Calculated properties

Within DFT-PBEsol, the Si2CGe (11-20) surface (R3m, #160) (film 8.5 angstroms in thickness) is found to have a computed band gap of 0.00 eV.
ordered W0.5Mo0.5Te2 (C2/m, #12) was studied in rev-vdW-DF2, where its volume equals 25.6 Å³ per atom.
Within DFT-PBEsol, K4Cl3Br (R-3m) (under +1% of biaxial strain in the (0001) plane ({111} on the underlying cubic axes)) is found to have a lattice constant a of 4.511 Å and a lattice constant c of 43.36 Å.
A neutral F interstitial in CuAu-ordered Ga2AsSb (P-4m2) (32-atom cell) was studied in DFT-PBEsol, where its computed gap between filled and empty levels equals 0.000 eV.